## monoclinic Cs3CaF7 (Cm)
r2SCAN shifted to the HSE06 gap results
refractive index n (λ → ∞): 1.48
high-frequency dielectric constant ε_∞: 2.20
refractive index at 589 nm: 1.51
long-wavelength birefringence: 0.185
optical birefringence at 589 nm: 0.233
Abbe number V_d: 15

## monoclinic TaRu2Te6 (C2/m)
HSE results
maximum magnitude of the atomic-sphere moment μ(Ru): 0.15 Bohr magnetons
maximum magnitude of the atomic-sphere moment μ(Ta): 0.12 Bohr magnetons